DFT results

Sb2O3 in Fd-3m
functional: r2SCAN+rVV10
cohesion energy: 4.27 eV per atom
experiment: Sb2O3 (phase not stated): cohesive energy 4.0547 eV per atom (0 K)

gamma′-Ni3Al in Pm-3m
functional: r2SCAN
cohesion energy: 4.81 eV per atom
experiment: cohesive energy 4.62 eV per atom (L1_2)

scheelite SrWO4 in I41/a, on the r2SCAN structure
functional: diffusion Monte Carlo
cohesion energy: 6.30 eV per atom

CdCl2-type NiI2
functional: r2SCAN
cohesion energy: 2.72 eV per atom
experiment: cohesive energy 2.48 eV per atom (heats of formation)

Cs2AgSbCl6 double perovskite in Fm-3m
functional: r2SCAN+rVV10
cohesion energy: 3.13 eV per atom

Heusler Ru2MnGa
functional: r2SCAN
cohesion energy: 5.00 eV per atom

ScAg2 in I4/mmm
functional: r2SCAN
cohesion energy: 3.55 eV per atom

FeCr2O4 in Fd-3m
functional: r2SCAN
cohesion energy: 5.42 eV per atom

Zn3As2 in P4_2/nmc
functional: r2SCAN
cohesion energy: 2.24 eV per atom

EuRu4Sb12 in Im-3
functional: r2SCAN+rVV10
cohesion energy: 4.06 eV per atom

NaAlGe in P4/nmm
functional: r2SCAN
cohesion energy: 3.12 eV per atom

cubic Tl2O3
functional: r2SCAN
cohesion energy: 3.29 eV per atom
experiment: cohesive energy 3.12 eV per atom (heats of formation)

rhombohedral BiI3 in R-3
functional: r2SCAN+rVV10
cohesion energy: 2.24 eV per atom
experiment: cohesive energy 1.62 eV per atom (heats of formation)

Ag3CuS2 in I4_1/amd
functional: r2SCAN
cohesion energy: 3.20 eV per atom

KZn4(BO3)3 in P2/c
functional: r2SCAN+rVV10
cohesion energy: 5.22 eV per atom

alpha-ZrSi in Pnma
functional: r2SCAN+rVV10
cohesion energy: 6.40 eV per atom

alpha-SnS
functional: r2SCAN
cohesion energy: 3.60 eV per atom
experiment: cohesive energy 682 kJ/mol (heats of formation)

Cs2CuNbSe4 in Fddd
functional: r2SCAN+rVV10
cohesion energy: 4.07 eV per atom

zircon-type YAsO4 in I4_1/amd
functional: r2SCAN
cohesion energy: 5.68 eV per atom

GaN, single point on the r2SCAN geometry
functional: AFQMC
cohesion energy: 4.61 eV per atom
experiment: cohesive energy 901 kJ/mol (heats of formation)

Ni3B in Pnma, single point on the r2SCAN geometry
functional: RPA
cohesion energy: 4.76 eV per atom

inverse spinel NiFe2O4 in Imma
functional: r2SCAN
cohesion energy: 5.20 eV per atom

CrB-type ScSi in Cmcm
functional: r2SCAN+rVV10
cohesion energy: 5.41 eV per atom

cubic Laves phase HfCo2, single point on the r2SCAN geometry
functional: RPA
cohesion energy: 5.19 eV per atom